We ran r2SCAN on La3Fe4Al2 [C2/m] and found that its electrons per atom (filled shells, Al 3p) is 2.5 and its band centre from the Fermi level (filled shells, Al 3p) is -2.23 eV. When Ba2SrZn [P4/mmm] is calculated with r2SCAN, the shear modulus is 9.4 GPa, the Young's modulus is 23.1 GPa, the Poisson ratio is 0.23, the density is 3.75 g/cm³, the hydrostatic bulk modulus is 14.4 GPa and the universal anisotropy index is 0.19. We ran r2SCAN+U on trigonal PbCoOsO6 [#149] and found that its elastic constant (C11) is 245 GPa, its elastic constant (C12) is 114 GPa, its elastic constant (C13) is 55.1 GPa, its elastic constant (C33) is 93.4 GPa, its elastic constant (C44) is 44.5 GPa and its elastic constant (C15) is -15.5 GPa. When monoclinic TlAg2RhF8 [#10] is calculated with r2SCAN, the hole mass (along [101]) is 1.6 m_e and the hole mass (along b) is 3.1 m_e.